Simulation summary

At the N12 level, a neutral silicon vacancy (V_Si) in CeHRuSi (space group P4/nmm) (supercell size: 32 atoms, reference: pure elements) (remark: doubtful: it includes the strain energy of another functional's geometry) shows a formation energy E_f of 4.44 eV.